We ran ωB97M(2)//PBE0-D3(BJ) on the gas-phase reaction NI2 → NI + I (remark: not checked against measurements) and found that its bond dissociation enthalpy at 298 K is 126.6 kJ/mol.
When the gas-phase reaction InCl2(hfac) → InCl2 + hfac (hfac: hexafluoroacetylacetonato) is calculated with CCSD(T)//PBE0-D3(BJ) (remark: not checked against measurements), the bond dissociation enthalpy at 298 K is 368.1 kJ/mol.
When the gas-phase reaction GaMe3(NHMe2) → GaMe3 + HNMe2 is calculated with ωB97M-V//PBE0-D3(BJ) (remark: this method missed its lab check), the bond dissociation enthalpy at 298 K is 84.5 kJ/mol, the Gibbs energy of reaction at 298 K and 1 bar is 34 kJ/mol, the Gibbs energy of reaction at 500 K and 1 bar is 1 kJ/mol and the Gibbs energy of reaction at 700 K and 1 bar is -31 kJ/mol.
We ran ωB97M(2)//PBE0-D3(BJ) on the gas-phase reaction Bi(OH) → Bi + OH (remark: not checked against measurements) and found that its bond dissociation enthalpy at 298 K is 266.3 kJ/mol.
When the gas-phase reaction AsH2(NEt2) → AsH2 + NEt2 is calculated with ωB97M(2)//PBE0-D3(BJ) (remark: not checked against measurements), the bond dissociation enthalpy at 298 K is 226.9 kJ/mol.
When the gas-phase reaction RuBr4 → RuBr3 + Br is calculated with r²SCAN-D4//PBE0-D3(BJ) (remark: not checked against measurements), the bond dissociation enthalpy at 298 K is 214.1 kJ/mol.
When the gas-phase reaction B(NMe2)2(OiPr) → B(NMe2)(OiPr) + NMe2 is calculated with ωB97M(2)//PBE0-D3(BJ) (remark: not checked against measurements), the bond dissociation enthalpy at 298 K is 457.2 kJ/mol.
When the gas-phase reaction ZrF4(CO) → ZrF4 + CO is calculated with PBE0-D3(BJ) (remark: not checked against measurements), the bond dissociation enthalpy at 298 K is 25.4 kJ/mol and the reaction entropy at 298 K and 1 bar is 121 J/(mol K).
When the gas-phase reaction ZnCl(OSiMe3) → ZnCl + OSiMe3 is calculated with CCSD(T)//PBE0-D3(BJ) (remark: not checked against measurements), the bond dissociation enthalpy at 298 K is 448.6 kJ/mol.
We ran CCSD(T)//PBE0-D3(BJ) on the gas-phase reaction TiF3(OH) → TiF2(OH) + F and found that its bond dissociation enthalpy at 298 K is 553.3 kJ/mol.
We ran ωB97M(2)//PBE0-D3(BJ) on the gas-phase reaction SiF3(NHiPr) → SiF3 + NHiPr (remark: not checked against measurements) and found that its bond dissociation enthalpy at 298 K is 476.3 kJ/mol.
We ran ωB97M(2)//PBE0-D3(BJ) on the gas-phase reaction GaCl3(NH3) → GaCl3 + NH3 (remark: this method missed its lab check) and found that its bond dissociation enthalpy at 298 K is 128.2 kJ/mol.
We ran ωB97M(2)//PBE0-D3(BJ) on the gas-phase reaction As(vinyl)3 → As(vinyl)2 + vinyl (remark: not checked against measurements) and found that its bond dissociation enthalpy at 298 K is 290.2 kJ/mol.
We ran ωB97M(2)//PBE0-D3(BJ) on the gas-phase reaction MoOCl3 → MoCl3 + O (remark: not checked against measurements) and found that its bond dissociation enthalpy at 298 K is 612.1 kJ/mol.
When the gas-phase reaction SbCl2(NEtMe) → SbCl2 + NEtMe is calculated with CCSD(T)//PBE0-D3(BJ) (remark: not checked against measurements), the bond dissociation enthalpy at 298 K is 240.5 kJ/mol.
When the gas-phase reaction La(SMe)3 → La(SMe)2 + SMe is calculated with ωB97M(2)//PBE0-D3(BJ) (remark: not checked against measurements), the bond dissociation enthalpy at 298 K is 370.8 kJ/mol.
When the gas-phase reaction Sn(SiH3)Cl3 → SnCl3 + SiH3 is calculated with ωB97M(2)//PBE0-D3(BJ), the bond dissociation enthalpy at 298 K is 274.9 kJ/mol.
When the gas-phase reaction SnCl4(NHMe2) → SnCl4 + HNMe2 is calculated with PBE0-D3(BJ) (remark: not checked against measurements), the bond dissociation enthalpy at 298 K is 80.4 kJ/mol and the reaction entropy at 298 K and 1 bar is 162 J/(mol K).
We ran PBE0-D3(BJ) on the gas-phase reaction CdCl → Cd + Cl and found that its bond dissociation enthalpy at 298 K is 199.9 kJ/mol and its reaction entropy at 298 K and 1 bar is 80 J/(mol K).
When the gas-phase reaction InH2(OSiMe3) → InH2 + OSiMe3 is calculated with ωB97M-V//PBE0-D3(BJ) (remark: not checked against measurements), the bond dissociation enthalpy at 298 K is 402.2 kJ/mol, the Gibbs energy of reaction at 298 K and 1 bar is 354 kJ/mol, the Gibbs energy of reaction at 500 K and 1 bar is 320 kJ/mol and the Gibbs energy of reaction at 700 K and 1 bar is 286 kJ/mol.
When the gas-phase reaction BaF2 → BaF + F is calculated with PBE0-D3(BJ) (remark: not checked against measurements), the bond dissociation enthalpy at 298 K is 573.1 kJ/mol and the reaction entropy at 298 K and 1 bar is 111 J/(mol K).
We ran ωB97M(2)//PBE0-D3(BJ) on the gas-phase reaction TeMe(iPr) → TeMe + iPr (remark: spin-orbit coupling is treated only roughly) and found that its bond dissociation enthalpy at 298 K is 211.6 kJ/mol.
When the gas-phase reaction ScCp2(CF3) → ScCp2 + CF3 is calculated with ωB97M-V//PBE0-D3(BJ) (remark: not checked against measurements), the bond dissociation enthalpy at 298 K is 330.0 kJ/mol, the Gibbs energy of reaction at 298 K and 1 bar is 274 kJ/mol, the Gibbs energy of reaction at 500 K and 1 bar is 237 kJ/mol and the Gibbs energy of reaction at 700 K and 1 bar is 202 kJ/mol.
When the gas-phase reaction GaEt3(OMe2) → GaEt3 + Me2O is calculated with PBE0-D3(BJ) (remark: this method missed its lab check), the bond dissociation enthalpy at 298 K is 46.1 kJ/mol and the reaction entropy at 298 K and 1 bar is 151 J/(mol K).
When the gas-phase reaction Mg(acac)2(NH2Me) → Mg(acac)2 + MeNH2 (acac: acetylacetonato) is calculated with CCSD(T)//PBE0-D3(BJ) (remark: not checked against measurements), the bond dissociation enthalpy at 298 K is 62.8 kJ/mol.
When the gas-phase reaction AgEt → Ag + Et is calculated with CCSD(T)//PBE0-D3(BJ), the bond dissociation enthalpy at 298 K is 168.4 kJ/mol.
We ran ωB97M(2)//PBE0-D3(BJ) on the gas-phase reaction HfCl4(PH3) → HfCl4 + PH3 (remark: not checked against measurements) and found that its bond dissociation enthalpy at 298 K is 41.5 kJ/mol.
When the gas-phase reaction Ti(SiH3)(NMe2)3 → Ti(NMe2)3 + SiH3 is calculated with PBE0-D3(BJ) (remark: not checked against measurements), the bond dissociation enthalpy at 298 K is 237.3 kJ/mol and the reaction entropy at 298 K and 1 bar is 166 J/(mol K).
We ran ωB97M-V//PBE0-D3(BJ) on the gas-phase reaction B(SiCl3)Cl2 → BCl2 + SiCl3 (remark: not checked against measurements) and found that its bond dissociation enthalpy at 298 K is 370.8 kJ/mol, its Gibbs energy of reaction at 298 K and 1 bar is 322 kJ/mol, its Gibbs energy of reaction at 500 K and 1 bar is 287 kJ/mol and its Gibbs energy of reaction at 700 K and 1 bar is 252 kJ/mol.
When the gas-phase reaction InMe2(NMe2) → InMe(NMe2) + Me is calculated with r²SCAN-D4//PBE0-D3(BJ) (remark: not checked against measurements), the bond dissociation enthalpy at 298 K is 240.7 kJ/mol.
We ran PBE0-D3(BJ) on the gas-phase reaction ZnMe(OSiH3) → Zn(OSiH3) + Me (remark: the same calculation in ωB97M-V missed its lab check) and found that its bond dissociation enthalpy at 298 K is 311.3 kJ/mol and its reaction entropy at 298 K and 1 bar is 141 J/(mol K).
We ran ωB97M-V//PBE0-D3(BJ) in PySCF on the gas-phase reaction SnMe3Cl → SnMe2Cl + Me and found that its bond dissociation enthalpy at 298 K is 290.6 kJ/mol.